{"formula": "Ba₄GaON₃", "sg": "No. 61", "xc": "r2SCAN", "formation energy [eV per atom]": -1.1}
{"formula": "RbAgScCl₅", "sg": "No. 15", "xc": "r²SCAN+rVV10", "formation energy [eV per atom]": -2.0}
{"formula": "CaFe₄P₁₂", "sg": "No. 204", "xc": "r2SCAN", "formation energy [eV per atom]": -0.5}
{"formula": "Ba₁₀NiTi₈NbO₃₀", "sg": "No. 139", "xc": "r²SCAN+U", "formation energy [eV per atom]": -3.3}